First-principles data

Task: estimate the HISS result for Ca3FeN3 [Cmcm].
Answer: maximum local spin moment 2.433 μB

Q: What does MS0 give for the (100) surface of TiVAs [P4/nmm] (7.1 Å film)?
A: The work function φ is 3.94 eV.

Task: estimate the PBEsol+DMFT result for a (110)-cut slab of intermetallic Ti₂VSn (with a thickness of about 12 Å, orientation given in the ordered crystal's own axes).
Answer: calculated energy gap 0.00 eV

Task: estimate the SCAN+rVV10 result for the (110) facet of intermetallic Mo₂Pd₃ [I4/mmm] (t_film = 7.7 Å).
Answer: calculated energy gap 0.00 eV

Q: What does SevenNet-0 (machine-learned potential) give for intermetallic Zr₃Ni [Cmcm] (remark: without LO-TO splitting)?
A: The highest-frequency Γ mode without LO–TO splitting is 175 1/cm.

Q: What does PBEsol give for a (100)-cut slab of intermetallic Pt₂Ag₅ (thickness ≈ 9 Å, indexed as {310} in the underlying cubic cell, Au substituted for the outermost Ag)?
A: The work function φ is 5.27 eV.

Q: What does r2SCAN give for intermetallic CaSn₂ [R-3m]?
A: The average volume per atom is 31.6 Å³ per atom.

Task: estimate the r2SCAN result for the (100) surface of CaPdPtGe2 [I-4m2] (6.4 Å film).
Answer: D(E) averaged from about 0.2 eV below to about 0.2 eV above EF 0.378 states/eV per atom

Task: estimate the DD-r2SCANH result for the point defect N_O (site 1 of 4) in K2 O6 Si2 Zn1 [C222₁] (1 in every 24 substituted) (remark: doubtful).
Answer: calculated widest gap in the density of states around EF 5.711 eV

Task: estimate the HISS result for the (100) facet of Al1 As4 In4 P1 [I-4m2] (t_film = 8.4 Å).
Answer: calculated smallest direct gap 2.005 eV

Q: What does LDA give for SnCd3S4 [I-42m]?
A: The average volume per atom is 26.1 Å³ per atom.

Q: What does HSE12s give for intermetallic CaTa₂Ru₃ [P4/mmm]?
A: The D(E) averaged from about 0.4 eV below to about 0.4 eV above EF is 0.310 states/eV per atom.

Task: estimate the r2SCAN result for SrCu2B2O6 [I4/mcm] (remark: not the ground state).
Answer: maximum local spin moment 0.671 μB

Q: What does r2SCAN give for the (100) surface of Mg3SnSe4 [I-42m] (15.4 Å film)?
A: The conduction band minimum below the vacuum level is 5.50 eV.

Task: estimate the PBEsol result for intermetallic Rh₂NiAl₄ [R-3m].
Answer: single-crystal elastic constant C33 254.8 GPa, single-crystal elastic constant C44 74.26 GPa, Voigt-Reuss-Hill Poisson ratio ν_VRH 0.292, speed of sound (longitudinal, polycrystalline) 6.559 km s⁻¹, aggregate shear-wave velocity VS 3.557 km s⁻¹ and θD from elastic constants 489.2 K

Q: What does PBEsol give for the neutral point defect Biᵢ in intermetallic Rb₂KAu₃Bi₂ [R-3m] (relative to the pure elements, supercell of 32 atoms) (remark: doubtful)?
A: The E_f is 1.42 eV.

Q: What does r2SCAN give for the point defect Re_Hf in scheelite HfGeO₄ (1 in every 10 substituted)?
A: The calculated energy of the lowest unoccupied state relative to the highest occupied state is 1.439 eV.

Task: estimate the SevenNet-l3i5 (machine-learned potential) result for intermetallic Ca₂CuAl₃ [P6₃/mmc].
Answer: min. optical phonon freq. at Γ (imag. as negative) 85.10 1/cm

Task: estimate the rSCAN result for Al4 As4 Ga1 P1 [Cm].
Answer: calculated smallest direct gap 1.768 eV

Q: What does PBEsol give for intermetallic RhNi₂Zn₃ [P4/mmm]?
A: The min. optical phonon freq. at Γ (imag. as negative) is 119.6 1/cm.

Q: What does DD-RSH-CAM give for the neutral point defect V_Sc in Na₂LiScCl₆ (sodium lithium scandium chloride) [R3] (supercell of 40 atoms)?
A: The calculated energy of the lowest unoccupied state relative to the highest occupied state is 4.830 eV, the net spin magnetisation per cell is 3 μB and the maximum local spin moment is 0.450 μB.

Task: estimate the HSE06 result for the neutral point defect Oᵢ in Ag1 H1 S1 [C2/m] (relative to the pure elements, supercell of 24 atoms) (remark: doubtful: it includes the strain energy of another functional's geometry).
Answer: E_f -0.51 eV

Q: What does GAM give for the point defect S_As (site 3 of 5) in Al3 As5 In3 P1 [Pm] (1 in every 10 substituted) (remark: doubtful: it includes the strain energy of another functional's geometry)?
A: The ΔE_sub is 0.03 eV.

Q: What does BEEF-vdW give for W substituting for Ti in TiMnCu4Ga2 [P4/mmm] (1 in 4) (remark: doubtful: it includes the strain energy of another functional's geometry)?
A: The ΔE_sub is 2.27 eV.

Task: estimate the LDA result for the (11-20) surface of wurtzite MgS [P63mc] (10.1 Å film).
Answer: calculated smallest direct gap 3.171 eV

Q: What does PBEsol+DMFT give for the (100) facet of Cu2 Mn1 S4 Si1 [I-42m] (t_film = 7.9 Å)?
A: The highest long-lived on-site d-electron moment in the paramagnetic (PM) phase is 4.653 μB and the largest instantaneous d-shell magnetic moment is 4.691 μB.

Q: What does LDA give for the neutral point defect Hᵢ in La₃ScO (lanthanum scandium oxide) [Pm-3m] (supercell of 35 atoms)?
A: The D(E) averaged from about 0.4 eV below to about 0.4 eV above EF is 0.936 states/eV per atom.

Q: What does PBEsol give for CaAg₄Sb (calcium silver antimonide) [F-43m]?
A: The average volume per atom is 20.3 Å³ per atom.

Q: What does LDA give for the point defect Y_Mg in wurtzite MgTe (1 in every 24 substituted) (remark: doubtful: the moment doesn't fit the electron count, so bands are partly filled on this k-mesh)?
A: The net spin magnetisation per cell is 0.752 μB and the maximum local spin moment is 0.314 μB.

Task: estimate the r2SCAN result for the point defect Al_Ge in ordered Sn₀.₅Ge₀.₁₂₅Si₀.₃₇₅ [Amm2] (1 in every 4 substituted).
Answer: cell parameter a 4.274 angstrom, lattice constant b 8.450 angstrom, length of lattice vector c 12.21 angstrom, average bond length at the dopant site (4 nearest neighbors) 2.627 angstrom and ΔV_atom/V_atom 0.263 %

Task: estimate the r2SCAN result for As4 B4 Ga1 Sb1 [I-4].
Answer: average volume per atom 16.1 Å³ per atom

Task: estimate the PBEsol result for the (100) surface of NbCoAl [Pnma] (9.0 Å film).
Answer: work function φ 4.35 eV